Calculated properties

## Nb at the Σ3 (112)[1-10] symmetric tilt grain boundary in fcc Cu, one solute atom per 0.63 nm²
r²SCAN results
remark: not checked against measurements
free surface segregation energy E_seg (bulk Cu substitutional reference, as-cleaved solute site, exothermic negative): 0.05 eV